According to HSEsol, ordered AgAl$_{0.5}$In$_{0.5}$O$_{2}$ (space group #162) (remark: doubtful: it includes the strain energy of another functional's geometry) has an energy of mixing from AgInO2 and AgAlO2 in the P63/mmc structure of 42.33 meV/atom.
According to PBE, ordered WSe$_{1.75}$Te$_{0.25}$ (space group #6) (remark: doubtful: it includes the strain energy of another functional's geometry) has an energy of formation of -0.47 eV per atom.